- orthorhombic TaVSi (Pnma), (0 0 1)-oriented surface, 7.8 Å thick layer: DFT (PBEsol) specific surface energy 3.09 J/m²